DFT results

## LaIrSiN (P4/nmm), Bi substituting for Ir, 1 in 8
r2SCAN+rVV10 results
electronic density of states near the Fermi level (within about 0.4 eV): 0.331 states/eV per atom

## LaYCoIn (Cmc2₁, orthorhombic)
vdW-DF2 results
electronic density of states near the Fermi level (within about 0.4 eV): 0.725 states/eV per atom

## V₄AlC₂P (P6̄m2, hexagonal), boron incorporated on the carbon sublattice (B_C), sublattice concentration 1/8
HSE results
electronic density of states near the Fermi level (within about 0.4 eV): 0.295 states/eV per atom

## GaAl2N2P (P3m1), neutral N vacancy (next to 1 Al and 3 Ga), 24-atom cell
r2SCAN-L results
electronic density of states near the Fermi level (within about 0.4 eV): 0.162 states/eV per atom

## InSn₃ (I4/mmm, tetragonal)
DFT-LDA results
electronic density of states near the Fermi level (within about 0.4 eV): 0.502 states/eV per atom

## Ca₅Mg (P6̄m2, hexagonal), neutral hydrogen in an interstitial position (Hᵢ), periodic cell with 24 atoms
r2SCAN-L results
electronic density of states near the Fermi level (within about 0.4 eV): 1.108 states/eV per atom

## Co₃AgCu (Pm, monoclinic), magnesium incorporated on the copper sublattice (Mg_Cu) (site 2 of 2), sublattice concentration 1/8
r²SCAN results
electronic density of states near the Fermi level (within about 0.4 eV): 0.683 states/eV per atom
spin polarisation of the electronic states near the Fermi level: -60.18 %
M_tot per cell: 44.3 μ_B
highest spin moment of any atom: 2.030 μ_B

## CaCo₆Sb₄ (P6̄m2, hexagonal), germanium incorporated on the antimony sublattice (Ge_Sb) (9-fold site), sublattice concentration 1/12
HSE results
electronic density of states near the Fermi level (within about 0.4 eV): 0.208 states/eV per atom
spin polarisation of the electronic states near the Fermi level: 31.32 %

## Ag12Al5Ga (P-62m)
HSE results
electronic density of states near the Fermi level (within about 0.4 eV): 0.245 states/eV per atom
alloy formation enthalpy from the P6̄2m parent compounds Ag₂Al and Ag₂Ga: 1.202 meV atom⁻¹

## Heusler NbCo2Al (Fm-3m), Bi substituting for Co, 1 in 16
r²SCAN results
electronic density of states near the Fermi level (within about 0.4 eV): 0.268 states/eV per atom
spin polarisation of the electronic states near the Fermi level: 63.45 %
M_tot per cell: 17.97 μ_B
highest spin moment of any atom: 1.349 μ_B

## Ag2CuSbTe4 (I-42m)
GGA-PBEsol results
electronic density of states near the Fermi level (within about 0.4 eV): 0.467 states/eV per atom

## MgZr₆Sn (P6̄m2, hexagonal)
HISS results
electronic density of states near the Fermi level (within about 0.4 eV): 0.544 states/eV per atom

## HfSi (hafnium monosilicide) (C2/c, monoclinic)
OFR2 results
electronic density of states near the Fermi level (within about 0.4 eV): 0.301 states/eV per atom

## ZrNiSi (Imm2, orthorhombic), hafnium incorporated on the zirconium sublattice (Hf_Zr) (site 1 of 2), sublattice concentration 1/8
rev-vdW-DF2 results
electronic density of states near the Fermi level (within about 0.4 eV): 0.582 states/eV per atom

## WPtCu (P4/nmm, tetragonal)
GGA-PBEsol results
electronic density of states near the Fermi level (within about 0.4 eV): 0.401 states/eV per atom

## CaPd₂Ag₄ (I4/mmm, tetragonal), neutral palladium on the silver site (Pd_Ag), periodic cell with 28 atoms
HISS results
electronic density of states near the Fermi level (within about 0.4 eV): 0.240 states/eV per atom